DFT results

Q: What does HSE06 hybrid DFT give for MnRh<sub>2</sub>Pt<sub>6</sub> intermetallic (C2/m, monoclinic) (remark: not the ground state; doubtful: it includes the strain energy of another functional's geometry)?
A: The ΔE<sub>f</sub> is -0.24 eV/atom.

Q: What does SCAN give for Si<sub>3</sub>As<sub>4</sub> (P-43m, cubic)?
A: The ΔE<sub>f</sub> is -0.03 eV/atom.

Task: estimate the SevenNet-0 (machine-learned potential) result for ReIr<sub>3</sub> intermetallic (P6<sub>3</sub>/mmc, hexagonal).
Answer: ΔE<sub>f</sub> -0.15 eV/atom

Task: estimate the GGA-PBEsol result for HgCd<sub>3</sub>SSe<sub>3</sub> (P3m1, trigonal).
Answer: ΔE<sub>f</sub> -0.46 eV/atom